Calculations on cubic ScPb2TaO6 (Fm-3m) with PBE0 yield a calculated smallest direct gap of 4.759 eV.
Calculations on CN₄Si₂ (Aea2, No. 41) (+2% biaxial strain in the (001) plane, other dimensions held) with DFT (PBE) yield a calculated smallest direct gap of 4.407 eV.
With GW (G₀W₀@PBE), we obtain for Al₂As₂GaP (P3m1, No. 156) (at 3 GPa) a calculated smallest direct gap of 2.554 eV.
With DFT-LDA, we obtain for α-platinum(IV) oxide (P3̄m1, No. 164) (+1.2% biaxial strain in the (0001) plane) a calculated smallest direct gap of 1.850 eV.